DFT results

crystal  symmetry  case  functional  result
VTiO4  Cmmm  +4.5% uniaxial strain along [001], other dimensions held  PET-OMat-S (machine-learned potential)  strain energy Es 23.89 meV atom⁻¹; uniaxial tensile stress (negative in compression) 15.55 GPa
ZrSe2  -  atomically thin sheet, on the lattice of TiSe2  DFT-PBE  D(E) averaged from about 0.2 eV below to about 0.2 eV above EF 0.233 states/eV per atom
ZnSnSSe  R3m  -  vdW-DF-cx  calculated lowest direct band-gap energy E_dir 1.058 eV
SnZnAg6  Pmm2  at 5 GPa  DFT-PBEsol  D(E) averaged from about 0.2 eV below to about 0.2 eV above EF 0.314 states/eV per atom